Simulation summary

Formula, Space group, System, Theory, Largest ratio of power factor to scattering time at 300 K [×10¹⁰ W/(m K² s)], Largest ratio of power factor to scattering time at 600 K [×10¹⁰ W/(m K² s)], Largest ratio of power factor to scattering time at 900 K [×10¹⁰ W/(m K² s)]
hexagonal BaO9Si3Zr, "P-6c2, hexagonal", mobile electrons, HSE06+SOC, 15, 24, 29